DFT results

* Na3YNp2S6 (space group C2/m): r2SCAN meta-GGA hole effective mass along the b axis 0.92 mₑ, hole effective mass along the a axis 0.96 mₑ, effective hole mass along the ab-plane normal 25 mₑ
* Cs2Ga6Ge3Te14 (space group P-3m1): r2SCAN+rVV10 hole effective mass in the ab plane 0.77 mₑ, hole mass parallel to the c-axis 2.5 mₑ
* fülöppite (Pb3Sb8S15): r2SCAN+rVV10 hole effective mass along the b axis 0.98 mₑ, hole effective mass along the a axis 1.1 mₑ, effective hole mass along the ab-plane normal 7.4 mₑ
* orthorhombic ordered Cs0.4Na0.6Cl (space group Immm): r2SCAN+rVV10 hole effective mass along the b axis 5.0 mₑ, hole effective mass along the a axis 30 mₑ, hole mass parallel to the c-axis 36 mₑ
* rhombohedral SrPuBr6 (space group R-3): r2SCAN+rVV10 hole effective mass in the ab plane 7.5 mₑ, hole mass parallel to the c-axis 1.4 mₑ
* Li2PbNiO4 (space group Imma): r2SCAN+U hole effective mass along the a axis 0.70 mₑ, hole effective mass along the b axis 48 mₑ
* tetragonal LiIO3 (space group P4_2/n): r2SCAN meta-GGA hole effective mass in the ab plane 3.3 mₑ, hole mass parallel to the c-axis 13 mₑ
* Ge(IO3)4 (space group P-1): r2SCAN+rVV10 hole eff. mass (10° from [11−1]) 1.1 mₑ, hole eff. mass (13° from [011]) 1.8 mₑ, effective hole mass along a direction 16° from the a axis 5.5 mₑ
* monoclinic FeSb2Se4 (space group C2/m): r2SCAN+rVV10 hole eff. mass (13° from bc-plane normal) 3.1 mₑ, hole effective mass along the b axis 4.2 mₑ, m* of holes at 13° from the c-axis 4.3 mₑ
* monoclinic C8H7NO2 (space group P2_1): r2SCAN+rVV10 effective hole mass along a direction 4° from the a axis 2.3 mₑ, effective mass of holes at 4° to the ab-plane normal 10 mₑ, hole effective mass along the b axis 14 mₑ
* monoclinic La3NSe3 (space group C2/m): r2SCAN+rVV10 hole eff. mass (9° from [10−1]) 2.0 mₑ, hole eff. mass (15° from [101]) 5.5 mₑ, hole effective mass along the b axis 8.4 mₑ
* orthorhombic ordered Cs0.6Na0.4Cl (space group Immm): r2SCAN+rVV10 hole effective mass along the b axis 1.8 mₑ, hole effective mass along the a axis 3.4 mₑ, hole mass parallel to the c-axis 31 mₑ
* C15H17NO (space group P21): r2SCAN+rVV10 hole effective mass along the b axis 2.7 mₑ, effective hole mass along a direction 5° from the a axis 7.8 mₑ, effective mass of holes at 5° to the ab-plane normal 40 mₑ
* monoclinic ordered CdBr0.5Cl1.5 (space group Pm): r2SCAN+rVV10 hole effective mass along the b axis 0.86 mₑ, hole eff. mass (12° from [101]) 4.1 mₑ, hole eff. mass (9° from [10−1]) 13 mₑ
* triclinic CsCrP2O2Se5 (space group P1): r2SCAN+rVV10 hole eff. mass (11° from bc-plane normal) 2.6 mₑ, hole effective mass at 2° from the b axis 7.1 mₑ
* α-LiUO2(AsO4) (space group P-1): r2SCAN meta-GGA effective hole mass along a direction 12° from the a axis 14 mₑ, hole eff. mass (6° from [1−10]) 27 mₑ, effective mass of holes at 6° to the ab-plane normal 45 mₑ